DFT results

In the lab, NaN3 (R-3m) shows a formation enthalpy of 5.1 kcal/mol. NaN3 [R-3m] was studied in PBEsol+D3(BJ) (remark: doubtful: it includes the strain energy of another functional's geometry), where its energy of formation equals -0.21 eV/atom.
InGaBAs₃ [No. 44] was studied in DFT-PBEsol, where its energy of formation equals 0.05 eV/atom.